DFT results

With r²SCAN+D3(BJ), we obtain for a sheet of Zr2VSe6 (R-3) (1 layer) an E_f of -1.18 eV per atom.